Simulation summary

VO(11-20) slab (R-3m, rhombohedral), 5.3 Å thick by r2SCAN meta-GGA (remark: doubtful) → electron affinity 2.73 eV
AlCuTe2, neutral point defect V_Te (site 1 of 2) in a sheet, 36-atom host supercell by HSE06 hybrid DFT → electron affinity 3.39 eV
Sc4SiTe3 (I4/mmm), (100) surface, 5.7 Å film by GAM → work function φ 3.68 eV
monoclinic fergusonite NbLuO4, point defect Mn_Lu, on 1 of 4 sublattice sites by r2SCAN meta-GGA → net spin magnetic moment per cell 4 μB, maximum local spin moment 3.484 μB
Ni2Co3Ru2(11-20) slab (R3m, rhombohedral), 3.8 Å thick by r2SCAN meta-GGA → work function φ 4.15 eV
ThSi2-type YSi2 (I41/amd), Cd substituting for Y, 1 in 18 by r2SCAN+SOC (remark: doubtful: it includes the strain energy of another functional's geometry) → substitutional energy 3.92 eV
MgZn7S4Se4 (P3m1), neutral S vacancy (site 3 of 4), 48-atom cell, from the pure elements by MACE-MPA-0 (machine-learned potential) → ΔE_f 3.84 eV
Cu5Ru(100) slab (C2/m, monoclinic), 15.4 Å thick by r2SCAN meta-GGA → electronic DOS in a window of about ±0.2 eV centered on the Fermi energy 0.518 states/eV per atom
Ga4Pd3IrCa2 (C222, orthorhombic), point defect Cd_Ga (site 1 of 3), on 1 of 12 sublattice sites by HSE06 hybrid DFT → substitutional energy 0.60 eV
B2 AlPd (Pm-3m, cubic), point defect Mg_Pd, on 1 of 16 sublattice sites by SOGGA11 → substitutional energy 1.78 eV
AuCsSe3(001) slab (C2/c, monoclinic), 14.1 Å thick by DFT (PBEsol) → surface energy per unit area 0.13 J/m^2
Si3CGe2 (P3m1, trigonal) by r2SCAN meta-GGA → average volume per atom 17.5 Å³/atom